Calculated properties

1. amorphous InGaZnO4 generated with a cooling rate of 3 K/ps, O atom (bonded to 2 In and 1 Ga; 3.20 Å from the defect) at interstitial H (charge -1; as H on metal; nearest metals In at 1.8 Å, Ga at 2.7 Å, Zn at 2.9 Å, Ga at 2.9 Å and In at 2.9 Å): HSE06 on r²SCAN geometries (remark: such values missed their lab check; a learned potential made the glass; usually not the lowest form at this charge; includes a lasting rearrangement of the glass) ¹⁷O quadrupole coupling constant (C_Q) 5.63 MHz